Simulation summary

PBEsol predicts that the band of the bend of OH bonded to Si (mixed with the Si-O stretch of OH bonded to Si; motion of the slab's own bonds; the higher in wavenumber of 2 such; one mode per cell) at the reacting site after the step O-SiMe3* + [AlMe2(OiPr)]2 → O-Al2Me3(OiPr)2* + SiMe4 (earlier: SiMe3(NMe2) binds at O-H and loses NMe2 as HNMe2) on (101)-oriented alpha-cristobalite SiO₂ with 4.9 Q3 Si-OH surface sites per nm² (computational cell 1.6 nm² in area) (remark: not checked against measurements; the product may have lower forms) has a per-cell infrared absorption intensity for light polarized normal to the surface of 2.8 km/mol.